First-principles data

Compound; Symmetry; Case; Theory; Remark; Result
rhombohedral ScInGaTiO6; R3; -; HSE06; -; largest spin moment on one atom 0.765 μB
cubic Sc3Ga; Pm-3m; -; SevenNet-0 (machine-learned potential); without LO-TO splitting; highest zone-center phonon 199 cm⁻¹
Mg3LiAg2; P4/mmm; -; PBEsol+D3(BJ); -; density of states within about 0.2 eV of the Fermi level 0.321 states/eV per atom
tetragonal Y3ZrRh4; P4/mmm; +2% biaxial strain in the (001) plane; PBEsol; -; "density of states within about 0.2 eV of the Fermi level 0.633 states/eV per atom; mean in-plane stress, positive in tension 3.127 GPa"
rhombohedral Cr2Hf2C3; R3m; +2% biaxial strain in the (10-10) plane; TASK; doubtful: the average over energy may be far from the value at the Fermi level itself, and can even change the other way; density of states within about 0.2 eV of the Fermi level 0.221 states/eV per atom
trigonal Ti3S4SeTe; P3m1; -; HSE06+D3(BJ); -; density of states within about 0.2 eV of the Fermi level 0.210 states/eV per atom
Ni2CoGaO6; R3; +2% biaxial strain in the (0001) plane; MACE-MPA-0 (machine-learned potential); -; "energy relative to the unstrained cell 6.994 meV/atom; mean in-plane stress, positive in tension 5.653 GPa"
tetragonal BaAgAsO4; P-42c; on the lattice of BaAgPO4; r2SCAN; -; "onset of strong absorption (10 per μm) 5.202 eV; reflectance at 589 nm 8.217 %; refractive index at 589 nm 1.804; extinction coefficient at 589 nm 0.000; refractive index at 193 nm 2.088; extinction coefficient at 193 nm 0.445"
orthorhombic SeO2 (selenious anhydride); P212121; at 3 GPa; r²SCAN+D3(BJ); doubtful; hole mass (harmonic mean over directions) 2.943 m_e
monoclinic ordered SrAuIn0.5Ga2.5; C2; -; r2SCAN; -; "density of states within about 0.2 eV of the Fermi level 0.353 states/eV per atom; shear modulus (Hill average) 30.48 GPa; Young's modulus (Hill average) 79.35 GPa; Poisson's ratio (Hill average) 0.302; longitudinal speed of sound in a polycrystal 3.702 km/s; transverse speed of sound in a polycrystal 1.972 km/s"
Ru2Rh4Ni5; P-1; -; HSE06; -; volume 12.2 Å³ per atom
Ba2IrN6; Fm-3m; on the lattice of Ba2IrO6; r2SCAN; -; density of states within about 0.2 eV of the Fermi level 1.230 states/eV per atom